Computed values

1. MgTe in Fm-3m, -1% uniaxial strain along [111]: r²SCAN+D3(BJ)+SOC energy relative to the unstrained cell 0.692 meV/atom, uniaxial stress, positive in tension -0.860 GPa
2. W3S5Se, two-dimensional crystal, +2.25% uniaxial strain along the shortest lattice vector: DFT-r2SCAN energy relative to the unstrained cell 6.186 meV/atom, uniaxial stress, positive in tension 2.955 N/m
3. BaCoSO in Cmcm, ε_biax = +2% in the (100) plane, all other strains zero: PET-OMat-S (machine-learned potential) energy relative to the unstrained cell 6.903 meV/atom, mean in-plane stress, positive in tension 2.592 GPa
4. Ba2LaTaO6 in R-3, +1% equibiaxial strain in (0001): PET-OMat-S (machine-learned potential) energy relative to the unstrained cell 2.177 meV/atom, mean in-plane stress, positive in tension 2.098 GPa